First-principles data

Formula; Symmetry; Case; Functional; Remark; Result
Cr3HfN4; Pm-3m; substitutional niobium on the chromium site, substitution level 1/12; GGA-PBEsol; "not the ground state; doubtful"; substitution energy E_sub -1.68 eV
Bi2MnTe4; -; neutral tellurium vacancy defect (next to 3 Mn) in a sheet, 28-atom simulation cell; GGA-PBEsol; -; "thickness excluding van der Waals radii 10.82 angstrom; mean radial displacement of the defect's first coordination shell (positive outward) 0.163 angstrom; maximum change in position of a host atom 0.367 angstrom"